First-principles data

Formula  Space group  Case  Method  Remark  Result
In4Ga3Te6Se  P-1  neutral Te vacancy (next to 2 Ga and 4 In), 28-atom cell, from the pure elements  PET-OMAD-S (machine-learned potential)  -  formation energy 1.34 eV
CuNiLaCa  Amm2  -  optPBE-vdW  doubtful: it includes the strain energy of another functional's geometry  formation energy -0.27 eV/atom